compound & space group & case & functional & remark & result \\
\hline
amorphous In-Ga-Zn-O (In:Ga:Zn = 5:1:6) & - & Zn atom (neighbours O at 1.88, 1.89 and 1.89 Å; nearest metal In at 3.08 Å; 2.48 Å from the defect) at an O vacancy (charge +1; the missing O was bonded to 1 In and 3 Zn; nearest metals In at 2.0 Å, Zn at 2.4 Å, Zn at 2.5 Å, Zn at 2.7 Å and Zn at 3.7 Å) & LAK on r²SCAN geometries & a learned potential made the glass; this form is never the stable one in HSE06 & integrated s spin density within the atom's PAW sphere -0.003 electrons; n$_{p}$↑ − n$_{p}$↓ within the atomic PAW sphere 0.002 electrons; l = 2 spin population in the atom's PAW augmentation sphere 0.010 electrons \\
gas-phase reaction GaCl2(NC4H8) → GaCl2 + NC4H8 & - & NC4H8: pyrrolidino & r²SCAN-D4//PBE0-D3(BJ) & not checked against measurements & bond dissociation enthalpy, ΔH_298 274.0 kJ/mol \\
GaN & - & yttrium substitutional on gallium ($\mathrm{Y_{Ga}}$), neutral defects at 1e20 cm⁻³ & r²SCAN + T-matrix and Boltzmann transport & this method missed its lab check & mean phonon-defect scattering rate at 1 THz (mass perturbation only) 0.0035 ns⁻¹; mean phonon-defect scattering rate at 1.5 THz (mass perturbation only) 0.019 ns⁻¹; mean phonon-defect scattering rate at 2 THz (mass perturbation only) 0.067 ns⁻¹; mean phonon-defect scattering rate at 3 THz (mass perturbation only) 0.49 ns⁻¹; mean phonon-defect scattering rate at 4 THz (mass perturbation only) 3.7 ns⁻¹; mean phonon-defect scattering rate at 6 THz (mass perturbation only) 7.0 ns⁻¹ \\
the reaction CH3C(CH2)OH* → CH3C(CH)OH* + H* on Al/Co-terminated CoAl(110) & - & - & harmonic transition-state theory on r²SCAN+rVV10//rev-vdW-DF2 & the same calculation in rev-vdW-DF2 missed its lab check on barriers; the slab's lower magnetic state isn't used & log10 of the forward rate constant in s⁻¹ at 200 °C 11.7; log10 of the forward rate constant in s⁻¹ at 300 °C 12.0; log10 of the forward rate constant in s⁻¹ at 400 °C 12.2; log10 of the reverse rate coefficient in s⁻¹ per surface site at 300 °C, for unit coverages of the reacting species 7.7; log10 γ at 300 °C, γ = reaction probability per gas-surface collision 0.0 \\
gas-phase reaction Ti(NMe2)(OiPr)3 → Ti(OiPr)3 + NMe2 & - & - & a collision-limit estimate on ωB97M-V//PBE0-D3(BJ) & not checked against measurements & common logarithm of an upper bound on the high-pressure-limit rate constant in s⁻¹ at 200 °C -10.2; common logarithm of an upper bound on the high-pressure-limit rate constant in s⁻¹ at 300 °C -4.7; common logarithm of an upper bound on the high-pressure-limit rate constant in s⁻¹ at 400 °C -0.9 \\
W & Im-3m & Te on W's site & r²SCAN + defect scattering theory & spin-orbit coupling would change it & residual resistivity increase per at.% of defects, dilute limit 8.87 μΩ cm per at.% \\
NbC & Fm-3m & Co migration by the interstitial mechanism & r2SCAN & - & QTAIM (Bader) net atomic charge of Co at the saddle point -0.07 e; μ(Co) at the transition state 0.0 μB; relaxation volume at the saddle point 16.3 Å3; d$_{min}$(Co-C) at the TS 1.81 Å; d$_{min}$(Co-Nb) at the TS 2.01 Å \\
gaseous CoCl(CO)3 & - & name: tricarbonylchlorocobalt & binary-encounter-Bethe (BEB) theory on Hartree-Fock orbitals with an ωB97M-V threshold & not checked against measurements; Hartree-Fock's electronic state may differ from DFT's; a ground state's spin is unsure & k$_{ion}$ (Maxwellian electrons, k$_{BT}$ = 2 eV) 2.3e-16 m³/s; k$_{ion}$ (Maxwellian electrons, k$_{BT}$ = 3 eV) 1.9e-15 m³/s; k$_{ion}$ (Maxwellian electrons, k$_{BT}$ = 5 eV) 1.3e-14 m³/s; k$_{ion}$ (Maxwellian electrons, k$_{BT}$ = 10 eV) 7.2e-14 m³/s \\
gas-phase reaction CrF4 → CrF3 + F & - & - & ωB97M(2)//PBE0-D3(BJ) & - & bond dissociation enthalpy, ΔH_298 384.2 kJ/mol \\
β-Si3N4 & P63/m & interstitial Ta, charge +2, spin 3/2, about S6 symmetry, nucleus: N with 3 Si at 1.77 to 1.79 Å and 1 Ta at 2.37 Å, 2.37 Å from the atom with the most spin, mean of 6 alike & DD-PBE0 on HSE06 geometries & - & a$_{iso}$(¹⁴N) -0.65 MHz; axial part b of the ¹⁴N hyperfine interaction (A∥ = a$_{iso}$ + 2b) -0.24 MHz; quadrupolar coupling constant C$_{Q}$ for nitrogen-14 -1.20 MHz; integrated spin magnetization in the atom's Voronoi volume 0.041 electrons \\
Si-doped t-ZrO$_{2}$ (P42/nmc, 6.25% Si on cation sites) & - & polar-phase (001) in-plane lattice, ε$_{∥}$ = -2%, this phase in its lowest-energy epitaxial orientation, single quasirandom Zr$_{30}$Si$_{2}$O$_{64}$ supercell & LDA & not checked against measurements & theoretical electronic band gap (counting any defect levels) 4.1 eV \\
amorphous Ga2O3 & - & O atom (bonded to 3 Ga at 1.86 to 2.09 Å), defect-free, quenched sample 3 & r²SCAN with semicore states & such values missed their lab check; a learned potential made the glass & ¹⁷O quadrupolar coupling constant C_Q 6.34 MHz \\
clean Pt(111) surface & - & one impact of a neutral 4 eV Xe atom, θ$_{i}$ = 45° from the normal, impact parameters b$_{1}$ = 1.63 Å and b$_{2}$ = 1.95 Å (both top-layer Pt), T$_{s}$ = 0 K, at F$_{max}$ on the projectile & RPBE on r²SCAN geometries & not checked against measurements; one trajectory, not a mean & relative potential energy (reference: substrate at rest, projectile far from the surface) 2.41 eV \\
amorphous Ga-Zn oxide (Ga:Zn = 2:1) & - & Ga atom (with a share of the trapped electrons; neighbours O at 1.89 and 1.90 Å; H at 1.58 Å; nearest metal Ga at 2.40 Å; 1.3 Å from the defect) at an O vacancy holding one H (charge -1; as H on metal; the missing O was bonded to 2 Ga and 1 Zn; nearest metals Ga at 1.3 Å, Ga at 2.0 Å, Zn at 2.1 Å, Ga at 3.1 Å and Ga at 3.3 Å) & r²SCAN ΔSCF & not checked against measurements; a learned potential made the glass; metals trap two of the electrons, and in HSE06 such forms are almost never as stable as charge +1; without the cell's charged background, about 0.2 eV higher per unit of positive charge & Ga 2p chemical shift in binding energy, referenced to the average of all Ga sites in the defect-free film -0.35 eV \\
freestanding polar orthorhombic (Pmn2_1) HfO$_{2}$ (011) slab with 5 cation layers & - & indexed on a 3.4 × 5.1 × 3.8 Å cell, with 4 H2O taken up on each face per 43 Å² cell, faces named by its polarization as cut & one-shot HSE06 on r²SCAN+rVV10 orbitals and geometries & not checked against measurements & energy of the uncleaved crystal above the bulk monoclinic phase (space group P21/c) 136.2 meV per cation \\
gas-phase abstraction Rh(EtCp)(chd) + H → Rh(cyclo[C(CHCH3)CHCHCHCH])(chd) + H2 & - & chd: 1,3-cyclohexadiene & transition-state theory with Eckart tunneling on ωB97M-V//ωB97X-D3(BJ) & not checked against measurements & common logarithm of the high-pressure limiting rate coefficient in cm³ molecule⁻¹ s⁻¹ at 100 °C -13.0; common logarithm of the high-pressure limiting rate coefficient in cm³ molecule⁻¹ s⁻¹ at 200 °C -12.5; common logarithm of the high-pressure limiting rate coefficient in cm³ molecule⁻¹ s⁻¹ at 300 °C -12.1; common logarithm of the high-pressure limiting rate coefficient in cm³ molecule⁻¹ s⁻¹ at 400 °C -11.8 \\